DFT results

F substituting for N (site 4 of 4) in Mo7CrN8 [P3m1] (4.17% F) was studied in r²SCAN, where its lattice constant a equals 5.701 Å, its lattice constant c equals 5.624 Å, its mean distance from the doped site to its 6 nearest neighbours equals 2.319 Å and its change in volume per atom equals 0.671 %.
Within LDA, the (100) surface plane of tetragonal MgLaSn [I4/mmm] (9.1 Å film) is found to have a work function of 3.54 eV.
A neutral In antisite on the Ag site (next to 12 Ag) in trigonal Au3Ag5In4 [P3m1] (48-atom cell) was studied in HSE, where its density of states within about 0.4 eV of the Fermi level equals 0.272 states/eV per atom.
Within HISS, the (100) surface of Cd3Zn2S5 [C2] (17.9 Å film) is found to have a computed smallest direct gap of 2.497 eV.
Within rev-vdW-DF2, Mg2CdHg5S8 [I-42m] (remark: doubtful: it includes the strain energy of another functional's geometry) is found to have an energy of mixing from MgCd3S4 and MgHg3S4 in the P-4m2 structure of 1.274 meV/atom.
A (100) film of Ba2MgF6 (about 8 Å thick (on the ordered crystal's own axes)) was studied in GGA-PBEsol, where its electron affinity equals 1.26 eV.
Within r²SCAN, the (100) surface plane of orthorhombic Y2ScAu [Imm2] (10.7 Å film) is found to have a density of states within about 0.2 eV of the Fermi level of 1.099 states/eV per atom.
Within GGA-PBEsol, L12 titanium trialuminide [Pm-3m] is found to have a density of states within about 0.4 eV of the Fermi level of 0.555 states/eV per atom.
Within MEAM (force field), FeCo4Ni [P3m1] is found to have a volume of 11.2 Å³/atom.
A thin film exposing the (0001) face of Cr2Mn (about 12 Å thick ({111} on the underlying cubic axes)) was studied in HSE, where its work function equals 4.13 eV.
The (11-20) surface plane of trigonal Hg2ZnTe3 [P3m1] (9.0 Å film) was studied in HSE, where its computed smallest direct gap equals 1.607 eV.
A neutral vacancy on the C sublattice in hexagonal TiTa2AlC2 [P6_3/mmc] (48-atom cell) was studied in HSE, where its density of states within about 0.4 eV of the Fermi level equals 0.221 states/eV per atom.
Within rVV10, a sheet of RuI3 [R-3] (3 layers) is found to have a work function of 5.43 eV.
A two-dimensional structure of triclinic ReSTe [P-1] (3 layers) was studied in r²SCAN+D3(BJ), where its computed smallest direct gap equals 0.991 eV.
Within HSE12s, a neutral Ti antisite on the S site (3-fold site) in a sheet of TiS3 (titanium trisulphide) (32-atom cell) is found to have an electron affinity of 4.65 eV.
Within PBEsol+D3, Ge substituting for Ga (site 4 of 5) in Ga5AlP2As4 [Pmm2] (1 in 10) (remark: doubtful: it includes the strain energy of another functional's geometry) is found to have a substitution energy of 1.43 eV.